| compound | space group | system | functional | result | measured |
|---|---|---|---|---|---|
| Zr3Fe4Ge4 | Immm | - | r²SCAN | mass density 7.58 g/cc; decomposition energy ΔE_d (compound minus competing phases) 35 meV/atom; E_coh per atom 5.14 eV per atom; total density of states (TDOS) at E_F 0.49 per eV per atom | - |
| TaPd5 | No. 65 | - | r²SCAN | mass density 13.01 g/cc; decomposition energy ΔE_d (compound minus competing phases) -11 meV/atom; E_coh per atom 5.14 eV per atom; total density of states (TDOS) at E_F 0.47 per eV per atom | - |
| Ti2O3 (dititanium trioxide) | No. 15 | - | r²SCAN+U | mass density 4.40 g/cc | Ti2O3 (trigonal, R-3c): density = 4.6 g/cm³ |
| LiCa3OsO6 | No. 167 | - | r²SCAN | mass density 5.17 g/cc; decomposition energy ΔE_d (compound minus competing phases) -27 meV/atom; E_coh per atom 5.52 eV per atom | - |
| Zr6Co2N | No. 12 | - | r²SCAN | mass density 6.98 g/cc; decomposition energy ΔE_d (compound minus competing phases) 21 meV/atom; E_coh per atom 5.96 eV per atom; total density of states (TDOS) at E_F 0.76 per eV per atom | - |
| Ru3P2 | No. 115 | - | r²SCAN | mass density 8.71 g/cc; decomposition energy ΔE_d (compound minus competing phases) 230 meV/atom; E_coh per atom 5.45 eV per atom; total density of states (TDOS) at E_F 0.75 per eV per atom | - |
| Mn2Al13 | P-1 | - | r²SCAN | mass density 3.27 g/cc; decomposition energy ΔE_d (compound minus competing phases) 62 meV/atom; E_coh per atom 3.61 eV per atom; total density of states (TDOS) at E_F 0.37 per eV per atom | - |
| Ag2HgSnTeSe3 | No. 1 | - | r²SCAN+rVV10 | mass density 6.60 g/cc; decomposition energy ΔE_d (compound minus competing phases) 28 meV/atom; E_coh per atom 2.88 eV per atom | - |
| K2NiF4-type Rb2MgF4 | - | spin-restricted | r²SCAN+U+rVV10 | mass density 4.06 g/cc | - |
| NiAlGe | No. 216 | - | r²SCAN+rVV10 | mass density 6.06 g/cc; decomposition energy ΔE_d (compound minus competing phases) 23 meV/atom; E_coh per atom 4.66 eV per atom; total density of states (TDOS) at E_F 0.33 per eV per atom | - |
| Sr2Hf3S8 | No. 12 | - | r²SCAN | mass density 4.83 g/cc; decomposition energy ΔE_d (compound minus competing phases) 13 meV/atom; E_coh per atom 5.58 eV per atom | - |
| Dy3Co2In2 | No. 65 | - | r²SCAN | mass density 8.84 g/cc; decomposition energy ΔE_d (compound minus competing phases) 6 meV/atom; total density of states (TDOS) at E_F 0.47 per eV per atom | - |